{"formula": "aluminium chloride (AlCl₃)", "sg": "No. 12", "case": "under biaxial strain of +1% in the (001) plane", "xc": "DFT-HSE06", "calculated band gap [eV]": 6.6}
{"formula": "Al₂In₃As₄P", "sg": "No. 160", "xc": "PBE+D3", "electron effective mass m* [mₑ]": 0.04}
{"formula": "ordered Ta₀.₅Nb₀.₅Si", "sg": "No. 166", "case": "external pressure of 4 GPa", "xc": "SevenNet-0 (machine-learned potential)", "volume [A^3/atom]": 16}
{"formula": "Cu₂SrAs₂", "sg": "No. 164", "xc": "DFT-r2SCAN", "electronic DOS in a window of about ±0.2 eV centered on the Fermi energy [states/eV per atom]": 0.665}
{"formula": "PtNiGe2", "sg": "Pmc21", "case": "-1.6% biaxial strain in the (001) plane", "xc": "DFT-PBE", "calculated band gap [eV]": 0.0}
{"formula": "LiZn", "sg": "No. 221", "xc": "PET-OMat-S (machine-learned potential)", "remark": "without LO-TO splitting", "highest-frequency Γ mode without LO–TO splitting [cm-1]": 335}
{"formula": "PbAs₂O₆", "sg": "No. 162", "xc": "DFT-PBE", "volume [A^3/atom]": 13}
{"formula": "ordered RuGe₀.₂₅Si₀.₇₅", "sg": "No. 146", "xc": "MACE-MPA-0 (machine-learned potential)", "elastic stiffness c44 [GPa]": 97.09}
{"formula": "SnTi₂Ba₃O₉", "sg": "No. 65", "case": "applied [010]–[100] shear of +2.25%", "xc": "DFT-r2SCAN", "energy difference ΔE with respect to the unstrained lattice [meV per atom]": 2.114, "shearing stress (τ) [GPa]": 2.245}
{"formula": "HfTa₂C₃", "sg": "No. 139", "case": "constrained to the Ta₂NbC₃ lattice", "xc": "DFT-PBEsol", "average nearest-neighbor distance [Å]": 2.211, "average of the 6 shortest interatomic distances from the Hf site [Å]": 2.232}
{"formula": "LiNbO3-type magnesium metasilicate", "case": "under biaxial strain of -2.4% in the (0001) plane", "xc": "DFT-PBE", "strain perpendicular to the (0001) plane [%]": 1.377}
{"formula": "MgSnH3", "sg": "Cmcm", "case": "at 2 GPa", "xc": "DFT-PBE", "electronic DOS in a window of about ±0.2 eV centered on the Fermi energy [states/eV per atom]": 0.161}
{"formula": "TaMo₂NbS₈", "sg": "No. 187", "case": "external pressure of 4 GPa", "xc": "LDA (VWN)", "remark": "doubtful", "electronic DOS in a window of about ±0.4 eV centered on the Fermi energy [states/eV per atom]": 0.350}
{"formula": "Y₂OSeTe", "sg": "No. 160", "xc": "DFT-PBE", "remark": "doubtful: it includes the strain energy of another functional's geometry", "formation energy from the elements [eV per atom]": -2.2}
{"formula": "Pt₃Fe", "sg": "No. 123", "case": "under biaxial strain of +1.5% in the (001) plane, other dimensions fixed", "xc": "SevenNet-l3i5 (machine-learned potential)", "energy difference ΔE with respect to the unstrained lattice [meV per atom]": 12.47, "average of the two in-plane principal stresses (tension taken as positive) [GPa]": 8.378}
{"formula": "PtSn₄Se₁₀", "sg": "No. 164", "xc": "DFT-r2SCAN", "electronic DOS in a window of about ±0.4 eV centered on the Fermi energy [states/eV per atom]": 0.104}
{"formula": "VPbN₂", "sg": "No. 166", "xc": "RPBE", "⟨vF⟩ [10⁵ m/s]": 4.672}
{"formula": "CrCo₆Ge₆", "sg": "No. 191", "xc": "DFT-PBE", "formation energy from the elements [eV per atom]": -0.2}
{"formula": "ordered Ge₀.₅Si₀.₅O₂", "sg": "No. 4", "case": "under biaxial strain of -1.5% in the (001) plane", "xc": "DFT-PBEsol", "volume [A^3/atom]": 14}
{"formula": "CSi₉", "sg": "No. 119", "xc": "PW91", "volume [A^3/atom]": 18}
{"formula": "Pt₅Co₂Mn₃", "sg": "No. 10", "xc": "DFT-PBE", "d_min(Pt–first shell) [Å]": 2.675, "longest Pt bond length in the first coordination shell [Å]": 2.904}
{"formula": "antimony (Sb)", "sg": "No. 194", "xc": "PBE+D3(BJ)", "incompressibility [GPa]": 57, "measured": "Sb (R-3m): bulk modulus = 38.3 GPa (298 K, isothermal)"}
{"formula": "thallium bismuth selenide (TlBiSe₂)", "sg": "No. 166", "case": "constrained to the TlBiS₂ lattice", "xc": "SevenNet-l3i5 (machine-learned potential)", "remark": "without LO-TO splitting", "highest-frequency Γ mode without LO–TO splitting [cm-1]": 153}
{"formula": "AlNi₂Sb", "sg": "No. 99", "case": "under biaxial strain of -3% in the (100) plane", "xc": "MACE-MPA-0 (machine-learned potential)", "energy difference ΔE with respect to the unstrained lattice [meV per atom]": 9.223, "average of the two in-plane principal stresses (tension taken as positive) [GPa]": -3.744}